Simulation summary

crystal, space group, system, lab value, theory, remark, result
orthorhombic LiRbBr₂, Immm, at 4.5 GPa, -, r2SCAN, -, a-axis length 4.038 Å; lattice constant b 7.003 Å; lattice parameter c 14.97 Å; crystallographic density D_x 3.958 g/cm^3; average nearest-neighbor distance 2.614 Å; minimum distance from Br to its nearest neighbors 2.387 Å
monoclinic SnCdLi₂Te₃Se, Cm, -, -, MACE-MPA-0 (machine-learned potential), -, Hill-averaged shear modulus G_H 10.50 GPa; Young's modulus E in the Hill approximation 27.65 GPa; largest normal-mode wavenumber at the simulation cell's Brillouin-zone center 323.6 cm^-1; enthalpy of mixing ΔH_mix from the I4̄2m end members Li₂CdSnTe₄ and Li₂CdSnSe₄ 1.367 meV per atom; VRH Poisson's ratio 0.316; polycrystalline longitudinal sound velocity 2.913 km s⁻¹
tetragonal Al₄AgNi₂Ru, P4/mmm, -, -, PBEsol, -, min. optical phonon freq. at Γ (imag. as negative) 101.1 cm^-1; phonon-limited basal-plane resistivity at 300 K 15.27 μΩ·cm; c-axis electron-phonon resistivity at 300 K 17.81 μΩ·cm; electron-phonon interaction constant lambda 0.406; conduction-electron mean free path at 300 K 9.176 nm
tetragonal Co₂LaSrN₂, P4̄m2, on the lattice of SrLaRh2N2, -, HSE06, -, min. optical phonon freq. at Γ (imag. as negative) 96.04 cm^-1
hexagonal-diamond germanium, P6₃/mmc, +1.5% shear strain between [0001] and [11-20], -, BEEF-vdW, -, min. optical phonon freq. at Γ (imag. as negative) 63.02 cm^-1
rhombohedral NbLaCa₂O₆, R3, +1% biaxial strain in the (0001) plane, -, PBEsol, without LO-TO splitting, highest-frequency Γ mode without LO–TO splitting 707 cm^-1
rhombohedral InScK₂Cl₆, R3̄, -, -, LDA, doubtful, directionally averaged hole effective mass (harmonic mean) 0.906 m0
trigonal MoTiSi₃C₅, P3m1, "+2% biaxial strain in the (0001) plane, other dimensions held", -, r2SCAN, -, average nearest-neighbor distance 1.942 Å; minimum distance from C to its nearest neighbors 1.900 Å; first-shell C bond distance (max.) 2.132 Å
monoclinic Mg₃NCl₂I, Pm, -, -, HSE06, -, computed smallest direct gap 3.267 eV
CuAl2-type In₂Ag, -, -, -, PBEsol+SOC, -, N(E) within ~0.2 eV of E_F 0.399 states/eV per atom
tetragonal TiZrSr₂N₄, P4mm, on the lattice of Ba2ZrTiN4, -, HSE06, -, computed band gap E_g 2.07 eV
YAgSSe, Cmm2, -, -, HSE06, -, computed smallest direct gap 1.848 eV
monoclinic MgCaSrSe₃, C2/c, -, -, CAM-B3LYP, without LO-TO splitting, highest-frequency Γ mode without LO–TO splitting 250 cm^-1
tetragonal SnSi₃, P4̄m2, at 0.5 GPa, -, HSE06, -, computed smallest direct gap 1.056 eV
SrAu2Ge2, I4/mmm, -, -, r2SCAN, -, room-temperature resistivity 23.9 μΩ·cm
rhombohedral tungsten disulfide, -, +3% shear strain between [1-100] and [11-20], "unstrained WS2 (3R, R3m): optical gap = 2.07 eV", DD-r2SCANH, -, computed band gap E_g 1.55 eV